Zn2YbAs2 (space group P-3m1, No. 164), (11-20) surface, film 6.2 angstroms in thickness; r2SCAN; surface energy γ: 0.84 J/m²
barite (BaSO4), (100) surface, film 13.3 angstroms in thickness; vdW-DF3-opt1 (remark: doubtful: it includes the strain energy of another functional's geometry); surface energy γ: 0.76 J/m²
Tl2S2Te (space group Cmc21, No. 36), (110) surface, film 17.8 angstroms in thickness; r²SCAN+rVV10 (remark: doubtful: it includes the strain energy of another functional's geometry); surface energy γ: 0.36 J/m²
GaZn2Ir3 (space group Cmmm, No. 65), (010) surface, film 12.7 angstroms in thickness; SevenNet-0 (machine-learned potential); surface energy γ: 1.65 J/m²
NiV2Si2 (space group C2/m, No. 12), (001) surface, film 7.6 angstroms in thickness; HSE03 (remark: doubtful: it includes the strain energy of another functional's geometry); surface energy γ: 2.61 J/m²
Al2AuTi3 (space group Cmmm, No. 65), (010) surface, film 11.7 angstroms in thickness; BLYP (remark: doubtful: it includes the strain energy of another functional's geometry); surface energy γ: 1.30 J/m²
AuNa2RbO2 (space group Pnnm, No. 58), (010) surface, film 10.1 angstroms in thickness; HSE06; surface energy γ: 0.43 J/m²
wolframite-type GaTaO4 (space group P2/c), (001) surface, 12.4 Å film; SevenNet-l3i5 (machine-learned potential); surface energy γ: 1.30 J/m²
YCu2Ga2 (space group P4/nmm), (100) surface, 8.1 Å film; HSE06 (remark: doubtful: it includes the strain energy of another functional's geometry); surface energy γ: 1.35 J/m²
Fe3Mn2 (space group C2/m, No. 12), (100) surface, film 5.7 angstroms in thickness; MEAM (force field); surface energy γ: 1.88 J/m²
BaMgBiF (space group P4/nmm), (100) surface, 11.6 Å film; r²SCAN+D3(BJ)-ATM; surface energy γ: 0.74 J/m²
ZnNiPtHf (space group I-4m2, No. 119), (100) surface, film 4.0 angstroms in thickness; HSE06 (remark: doubtful: it includes the strain energy of another functional's geometry); surface energy γ: 1.85 J/m²
AgLa2Si (space group P21/m, No. 11), (010) surface, film 8.8 angstroms in thickness; HSE06 (remark: doubtful: it includes the strain energy of another functional's geometry); surface energy γ: 0.93 J/m²
NiAgCu2 (space group R-3m), (11-20) surface, 5.2 Å film; PET-OMat-S (machine-learned potential); surface energy γ: 1.38 J/m²
CdHgTe2 (space group I-42d), (110) surface, 11.5 Å film; Stillinger-Weber (force field); surface energy γ: 0.51 J/m²
VMgO3 (space group Cmcm, No. 63), (110) surface, film 14.0 angstroms in thickness; HSE06; surface energy γ: 1.28 J/m²
InP (space group P42/mnm, No. 136), (100) surface, film 10.8 angstroms in thickness; HSE06; surface energy γ: 0.44 J/m²; vs lab value: InP (F-43m): surface energy = 0.86 J/m² ((110) face, fracture surface energy)
GdFe2B2 (space group I4/mmm), (101) surface, 13.4 Å film; SevenNet-0 (machine-learned potential); surface energy γ: 1.84 J/m²
GaY6As2 (space group P-62m, No. 189), (10-10) surface, film 20.3 angstroms in thickness; HSE06 (remark: doubtful: it includes the strain energy of another functional's geometry); surface energy γ: 0.63 J/m²
BiSrLi (space group Pnma, No. 62), (100) surface, film 4.0 angstroms in thickness; r2SCAN (remark: doubtful: the cells may differ in a second way, such as a distortion that only some of them made, so their differences needn't come from the stated change); surface energy γ: 0.55 J/m²
chalcopyrite BeGeAs2, (110) surface, film 7.6 angstroms in thickness; PBEsol; surface energy γ: 0.94 J/m²
Sn2Pb3SeTe4 (space group I4/mmm, No. 139), (001) surface, film 15.8 angstroms in thickness; r²SCAN+rVV10 (remark: doubtful: it includes the strain energy of another functional's geometry); surface energy γ: 0.36 J/m²
PtSrH4 (space group Immm, No. 71), (001) surface, film 10.5 angstroms in thickness; PBEsol; surface energy γ: 0.27 J/m²
MgCuAs (space group P3m1), (11-20) surface, 6.2 Å film; r²SCAN+D3(BJ); surface energy γ: 0.94 J/m²
Sc5GeS4 (space group I4/m, No. 87), (110) surface, film 11.7 angstroms in thickness; r²SCAN+D3(BJ)-ATM; surface energy γ: 1.12 J/m²
GaMgAs (space group C2, No. 5), (100) surface, film 14.8 angstroms in thickness; LDA (remark: doubtful: it includes the strain energy of another functional's geometry); surface energy γ: 0.66 J/m²
Nb4C2SiGe (space group P-6m2, No. 187), (11-20) surface, film 8.0 angstroms in thickness; r2SCAN; surface energy γ: 2.44 J/m²
BaMgAu2 (space group R-3m), (10-10) surface, 8.1 Å film; MACE-MPA-0 (machine-learned potential); surface energy γ: 0.62 J/m²
ordered InP0.5As0.5 (space group Pmn21, No. 31), (110) surface, film 8.2 angstroms in thickness; r2SCAN; surface energy γ: 0.82 J/m²
Zn2Ba2O2SeTe (space group P3m1, No. 156), (11-20) surface, film 4.2 angstroms in thickness; r2SCAN; surface energy γ: 0.40 J/m²
CaSrGe (space group P-62m, No. 189), (10-10) surface, film 6.9 angstroms in thickness; PET-MAD-S 1.6 (machine-learned potential); surface energy γ: 0.75 J/m²
SnPd2Sc (space group P63/mmc, No. 194), (10-10) surface, film 3.9 angstroms in thickness; r2SCAN; surface energy γ: 1.63 J/m²